Calculated properties

Within DFT (PBEsol), the (010) surface of CdO$_2$Zn (Pmc2$_1$) (12.0 Å film) is found to have a surface energy σ of 0.86 J m⁻².